Simulation summary

## CsNa3U4Mo2O20 (P-1)
r2SCAN results
bulk modulus: 41 GPa

## Ga2Ir2Sc (P4/mbm)
r2SCAN results
bulk modulus: 191 GPa

## Au2AgF12 (P-1)
r2SCAN+rVV10 results
bulk modulus: 25 GPa

## cubic SnTe
r2SCAN+rVV10 results
bulk modulus: 47 GPa
measured: bulk modulus = 44.7 GPa (cubic, single crystal, 150 K, from single-crystal elastic constants)